Calculated properties

crystal, theory, remark, result
elementary step CH₂C(O)NC* + * → CHC(O)NC* + H* on Ru(10-15), harmonic transition-state theory on rev-vdW-DF2, this method missed its lab check on barriers, "decadic logarithm of the forward rate coefficient in s⁻¹ at 200 °C 6.2; decadic logarithm of the forward rate coefficient in s⁻¹ at 300 °C 7.3; decadic logarithm of the forward rate coefficient in s⁻¹ at 400 °C 8.1; common logarithm of the rate constant of the back reaction in s⁻¹ per site, at 300 °C and unit coverages 7.5"
elementary step MoO(OH)Br₂* + H* → MoOBr₂* + H₂O* on Mo(110), harmonic transition-state theory on RPBE//rev-vdW-DF2, "only an estimate, as no saddle converged; further bonds break past the saddle", "log10 of the forward rate coefficient in s⁻¹ per surface site at 200 °C, for unit coverages of the reactants -0.2; log10 of the forward rate coefficient in s⁻¹ per surface site at 300 °C, for unit coverages of the reactants 2.1; log10 of the forward rate coefficient in s⁻¹ per surface site at 400 °C, for unit coverages of the reactants 3.7; common logarithm of the rate constant of the back reaction in s⁻¹ per site, at 300 °C and unit coverages 10.6"
reaction Rh(EtCp)(CO)2* + O* → Rh(CO)2* + cyclo[C(CH2CH3)(O)CHCHCHCH]* on Rh(111), harmonic transition-state theory on RPBE//rev-vdW-DF2, "the saddle is only one stage's, and another may be higher; DFT didn't follow the whole path", "log10 of the forward rate coefficient in s⁻¹ per surface site at 200 °C, for unit coverages of the reactants -13.5; log10 of the forward rate coefficient in s⁻¹ per surface site at 300 °C, for unit coverages of the reactants -9.1; log10 of the forward rate coefficient in s⁻¹ per surface site at 400 °C, for unit coverages of the reactants -6.0; common logarithm of the rate constant of the back reaction in s⁻¹ per site, at 300 °C and unit coverages -2.1"
the reaction CH2C(CH)O* → CH2CO* + CH* on Ir(111), harmonic transition-state theory on rev-vdW-DF2, this method missed its lab check on barriers, "decadic logarithm of the forward rate coefficient in s⁻¹ at 200 °C 8.9; decadic logarithm of the forward rate coefficient in s⁻¹ at 300 °C 9.6; decadic logarithm of the forward rate coefficient in s⁻¹ at 400 °C 10.1; common logarithm of the rate constant of the back reaction in s⁻¹ per site, at 300 °C and unit coverages 3.1"